| Crystal | Space group | System | Method | Remark | Result |
|---|---|---|---|---|---|
| low-density a-InGaZnO₄ (ρ = 4.75 g/cm³) | - | O atom (bonded to 2 Ga and 1 Zn at 1.87 to 1.99 Å), defect-free, quenched sample 7 | r2SCAN with semicore states | such values missed their lab check; a learned potential made the glass | ¹⁷O QCC (C_Q) 4.76 MHz |
| Ga vacancy containing 3 extra H near the interface of an amorphous HfO₂ film on amorphous InGa₃Zn₂O₈ | - | 3.0 Å into the amorphous InGa3Zn2O8 from interface 1 | HISS | one site in one model; shallow levels aren't counted; includes a wider rearrangement of the stack | energetically favored charge state with the Fermi level at the top of the valence band of amorphous InGa₃Zn₂O₈ 3 e; thermodynamically stable charge state for E_F at the a-InGa₃Zn₂O₈ CBM 0.00 e |
| a-SiO₂ slab with 4.1 surface OH per nm² | - | reaction O-H* + MoO2Cl2 → O-MoO2Cl* + HCl at a full inhibitor layer of butyltrihydroxysilane (bound by Si(nBu)(OH)3 + H* → SiC4H11O2* + H2O; 2.8 per nm²), less one molecule per cell,, 1.45 nm² cell | r2SCAN+rVV10 | one patch of a glass that a learned potential made; the slab has a lower form | transition-state H–Cl distance (reacting atoms) 1.49 Å; transition-state Mo–O distance (reacting atoms) 2.08 Å; transition-state O–H distance (reacting atoms) 1.28 Å; transition-state Mo–Cl distance (reacting atoms) 2.72 Å |
| amorphous InGaZnO_x (In/Ga/Zn molar ratio 1/4/1) | - | Ga atom (bonded to 4 O at 1.83 to 1.88 Å), defect-free, quenched sample 1 | LAK on r2SCAN geometries | such values missed their lab check; a learned potential made the glass | ⁷¹Ga quadrupolar coupling constant C_Q 13.8 MHz |
| the reaction SiSiSi* → Si2* + Si* on Ru(10-15) | - | - | rev-vdW-DF2 | the barrier may be too low, as DFT didn't follow the whole path | Si–Si distance at the transition state (breaking bond) 4.50 Å; magnitude of the TS imaginary frequency with the slab atoms held fixed 27 cm^-1; net Bader charge of the adsorbate at the transition state 0.84 e; change in forward activation energy on including zero-point energy -0.01 eV |
| wurtzite aluminum nitride | P6₃mc | complex of O substituting for N and a vacant Al site, charge 0, spin 1, about Cs symmetry, nucleus: Al with 4 N at 1.87 to 1.89 Å, 1.87 Å from the atom with the most spin, mean of 2 alike, the lower in isotropic coupling's size of 2 such | r2SCAN on HSE06 geometries | the isotropic part lacks core polarization | ²⁷Al Fermi contact coupling A_iso -13.3 MHz; axial hyperfine coupling constant b of ²⁷Al with A∥ = a + 2b 0.34 MHz |
| cubic copper | Fm3̄m | vacancy-mediated jump of one Mo solute atom into an adjacent vacant Cu site, 2.53 Å jump with fractional vector 0, 0.5, 0.5 | r2SCAN + a wind-force scattering model | this method missed its lab check; not relaxed in its magnetic state | electron-wind coefficient K = Z*_wind ρ for current along the jump (negative for a push along the electron flow) -629 micro-ohm cm |
| ferroelectric lithium niobate | - | Zn substituting for Nb | r2SCAN with HSE06 band edges | the host's gap is unsure; the carriers probably lie mostly on the host's atoms | (2+/+) thermodynamic transition level above the valence band edge 1.54 eV; (2+/+) thermodynamic transition level below the conduction band edge 3.49 eV; (+/3-) thermodynamic transition level above the valence band edge 1.72 eV; (+/3-) thermodynamic transition level below the conduction band edge 3.31 eV |
| cyclo[CCCH(O)CHCHCH]* + O* → cyclo[CCCCH(O)CHCH]* + OH* on Mo(321) | - | - | harmonic transition-state theory on r2SCAN+rVV10//rev-vdW-DF2 | the same calculation in rev-vdW-DF2 missed its lab check on barriers | base-10 logarithm of the per-site forward rate constant in s⁻¹ at 200 °C and unit coverages -6.9; base-10 logarithm of the per-site forward rate constant in s⁻¹ at 300 °C and unit coverages -3.4; base-10 logarithm of the per-site forward rate constant in s⁻¹ at 400 °C and unit coverages -1.0; base-10 logarithm of the per-site reverse rate constant in s⁻¹ at 300 °C and unit coverages 2.6 |
| reaction Ir(cyclo[C(CHCH3)CHCHCHCH])* → Ir* + cyclo[C(CHCH3)CHCHCHCH]* on Si-terminated IrSi(011) (axes b < a < c) | - | - | optB88-vdW//rev-vdW-DF2 | this method puts whole depositions too far uphill | Δ_rE for separately adsorbed species 1.39 eV |
| Ga₂O₃ (amorphous) | - | O atom (bonded to 3 Ga; 3.42 Å from the defect) at an O vacancy holding one H (charge -1; as H on metal; the missing O was bonded to 3 Ga; nearest metals Ga at 1.1 Å, Ga at 1.6 Å, Ga at 2.5 Å, Ga at 3.1 Å and Ga at 3.4 Å) | r²SCAN | such values missed their lab check; a learned potential made the glass; metals trap two of the electrons, and in HSE06 such forms are almost never as stable as charge +1 | ¹⁷O QCC (C_Q) 5.97 MHz; asymmetry η_Q of the quadrupole coupling tensor 0.46 |
| dissociation of adsorbed AlH₃(N(CH₃)₃) into adsorbed AlH₃ and adsorbed N(CH₃)₃ on Al/Ir-terminated IrAl(110) | - | - | harmonic transition-state theory on optB88-vdW//rev-vdW-DF2 | the same calculation in rev-vdW-DF2 missed its lab check on barriers; a bond is so stretched that an adsorbate may be little more than its pieces; it probably has a faster way to split | base-10 logarithm of the per-site reverse rate constant in s⁻¹ at 300 °C and unit coverages 7.9 |
| 3C-silicon carbide | F4̄3m | As in an interstitial position, charge +5 | HSE | - | on-site IFC of As (softest axis) 29.3 eV/Å²; intermediate principal on-site spring constant k_mid of arsenic 29.3 eV/Å²; on-site force constant of As along the stiffest direction 31.0 eV/Å² |
| a-TiO₂ slab with 4.1 surface OH per nm² | - | reaction O-H* + Ru(dmbd)(CO)3 → O-Ru(CO)3(dmbd·H)* (Ru(dmbd)(CO)3 = tricarbonyl(2,3-dimethylbutadiene)ruthenium), 1.46 nm² cell | ωB97M-V//r2SCAN+rVV10 | r2SCAN+rVV10 missed its lab check on barriers; a lower path may exist; one patch of a glass that a learned potential made | transition-state energy relative to the separated reactants -0.13 eV |
| the gas-phase dissociative electron attachment e⁻ + SiF2Br2 → SiFBr2 + F⁻ | - | - | CCSD(T)//ωB97X-D3(BJ) | not checked against measurements | thermochemical onset at 0 K 3.34 eV |
| bare RuAl(110) surface | - | surface Ru atom (bonded to 6 Al and 4 Ru, and to Cl of the adsorbate; 0.1 Å above the adsorbate-free surface's top heavy atom; one of 3 alike) beside reacted GaCl3 (split into ClGa (on Ru) and 2 × Cl (on Al and Ru)), coverage 1.00 per nm² | r2SCAN on r2SCAN+rVV10 geometries | other products may be lower | ground-state partial charge on Ru from Bader analysis -1.53 e; q_Bader(Ru) with the core hole (hole charge included) -1.39 e |
| one Zr atom on free-standing graphene with a divacancy whose 4 rim atoms each carry one H | - | - | RPBE on r2SCAN+rVV10 geometries | the same calculation in r2SCAN+rVV10 missed its lab check | transition-state energy for penetration relative to the free atom -1.56 eV; energy change from an adatom on the pristine sheet to the transition state for crossing the sheet -0.17 eV |
| an isolated pair of neutral C and Mo atoms | - | lowest electronic state found, relative to the separate atoms | scalar-relativistic LDA | not checked against measurements | interaction energy at a separation of 0.9 Å 55.71 eV; interaction energy at a separation of 1 Å 28.70 eV; interaction energy at a separation of 1.1 Å 13.03 eV; interaction energy at a separation of 1.2 Å 3.888 eV; interaction energy at a separation of 1.3 Å -1.433 eV; interaction energy at a separation of 1.4 Å -4.435 eV |
| Si(111) surface with each topmost Si atom bonded to one H atom | - | etch step (*Si)GeH3 + HF(g) + H2O(g) → *SiH + GeH3F(g) + H2O(g) (HF breaking the last Ge-Si back bond, with H2O as the proton's relay), 1.15 nm² cell | r2SCAN+rVV10 | - | Δμ per cell along the outward normal (final minus initial surface, any gaseous product removed) 0.00 e Å |
| polar orthorhombic (Pca21) HfO₂ with Si on 3.12% of the cation sites and Ti on 3.12% of the cation sites | - | stress-free, one quasi-random Hf30SiTiO64 cell, single domain, axis 1 the long one and 3 along the polarization as counted from fluorite | HSE | not checked against measurements | d33 -2.9 pm/V; d31 -10.2 pm/V; d32 -0.7 pm/V; d15 -12.1 pm/V; d24 6.1 pm/V; d33,f of a substrate-clamped film along the c axis -4.75 pm/V |
| surface-bound TiBr₄ on silicon-terminated C54-TiSi₂(111) | - | - | r2SCAN+rVV10//rev-vdW-DF2 | the same calculation in rev-vdW-DF2 missed its lab check on binding energies; some starts fell apart, so it may be short-lived | harmonic ΔG_ads at 200 °C, 10 Pa 0.34 eV; harmonic ΔG_ads at 300 °C, 10 Pa 0.60 eV; harmonic ΔG_ads at 400 °C, 10 Pa 0.86 eV |
| one oxygen atom introduced into the amorphous W₂C structure | - | in one cell, at the most stable site, with nearby atoms W 2.12, W 2.17, W 2.18, W 2.18, W 2.23 Å away, without zero-point energy | RPBE on rescaled r2SCAN geometries | not checked against measurements; a learned potential made the glass | solution energy per atom at the most stable site relative to triplet O₂ gas -1.77 eV |
| W(110) with a (2×1) array of threefold-coordinated O adatoms at a coverage of 0.5 ML | - | reaction BuSH → SBu* + H* (by S-H scission, on the surface's metal atoms; BuSH = butanethiol), 1.13 nm² cell, gas at 10 Pa | transition-state theory on rev-vdW-DF2//r2SCAN+rVV10 | this method missed its lab check on sticking probabilities | Arrhenius activation energy referenced to the adsorbed state at 250 °C 0.26 eV; log10 of the rate constant from the adsorbed state in s⁻¹ at 250 °C 10.3; log10 of the back-reaction rate constant in s⁻¹ at 250 °C -1.2; log10 of the reaction probability at 250 °C 0.0 |
| β-Si3N4(0001) with 6.0 NH2 and 6.0 NH per nm² | - | C atom (bonded to O and 2 C, and to N of the surface) of intact adsorbed hexafluoroacetylacetone (enol), coverage 0.67 per nm² | HSE06 ΔSCF on r2SCAN+rVV10 geometries | not checked against measurements; at best metastable, as a reacted form is lower | C 1s ΔBE (ref. C in gas-phase hfacH, bonded to O and 2 C, bonds to non-H atoms 1.31, 1.36 and 1.52 Å) -2.29 eV |
| BaZrO₃ (perovskite) | - | (001) film at -3% biaxial strain, space group I4/mcm, pseudocubic axes a ≤ b, single domain at 0 K and fixed strain | GGA-PBEsol | not checked against measurements | through-thickness large-signal dielectric constant κ for a ±1 MV/cm field swing 75.3; field-induced polarization perpendicular to the film at 1 MV/cm 6.58 μC/cm²; out-of-plane energy storage density at 1 MV/cm 3.17 J/cm³ |
| amorphous InGaZnO_x (In/Ga/Zn molar ratio 1/3/2) | - | In atom (bonded to 5 O at 2.09 to 2.23 Å), defect-free, quenched sample 2 | LAK on r2SCAN geometries | such values missed their lab check, which had only other elements; a learned potential made the glass | nuclear quadrupole interaction constant C_Q(¹¹⁵In) 237 MHz |
| InAs:Si (F-43m, N_Si = 6.6×10²⁰ cm⁻³, 3.7% of As sites) | - | periodic array of neutral dopants, at the undoped r2SCAN+rVV10 lattice, no spin-orbit coupling | TASK on r2SCAN geometries | the same calculation in HSE06 missed its lab check | calculated doping-induced band gap change between the host-like band edges -0.015 eV |
| reaction Ni(CO)4(g) + SiH3N(CH3)2(g) → NiSi(s) + CH3NCH2(g) + 4 CO(g) + 2 H2(g) | - | - | r2SCAN+rVV10//rev-vdW-DF2 | this method missed its lab check, putting depositions too far uphill | reaction energy without zero-point or thermal corrections 3.45 eV; reaction Gibbs energy at 200 °C with all gaseous species at partial pressures of 1 bar -0.07 eV; reaction Gibbs energy at 300 °C with all gaseous species at partial pressures of 1 bar -0.71 eV; reaction Gibbs energy at 400 °C with all gaseous species at partial pressures of 1 bar -1.35 eV |
| the gas-phase reaction SnMe3F → SnMe2F + Me | - | - | a collision-limit estimate on CCSD(T)//PBE0-D3(BJ) | not checked against measurements | upper-limit estimate of log10(k_∞ / s⁻¹) at T = 200 °C -13.9; upper-limit estimate of log10(k_∞ / s⁻¹) at T = 300 °C -8.2; upper-limit estimate of log10(k_∞ / s⁻¹) at T = 400 °C -4.2 |
| sinoite (disilicon dinitride oxide) | - | complex of O on the N site and H in an interstitial position, charge +1, spin 1/2, about C1 symmetry, nucleus: O with 2 Si at 1.60 to 1.65 Å, 2.34 Å from the atom with the most spin | r2SCAN on HSE06 geometries | this charge is never the stable one | e²qQ/h for ¹⁷O -5.23 MHz; net unpaired spin inside the atomic Voronoi polyhedron 0.033 electrons |
| Lu-doped anatase TiO₂ with 2 Lu substituting for Ti and 1 oxygen vacancy per 16 formula units | - | lowest arrangement found, stress-free | DFT-LDA | the same calculation in r2SCAN+rVV10 missed its lab check; the rutile cell can't hold a distortion that may lower it; these methods wrongly put other TiO2 phases below rutile | energy relative to rutile -19.8 meV per formula unit |
| gas-phase dissociative ionization e⁻ + AlH2Me → AlH2⁺ + CH3 + 2 e⁻ | - | - | CCSD(T)//ωB97X-D3(BJ) | not checked against measurements | thermochemical onset at 0 K 10.59 eV |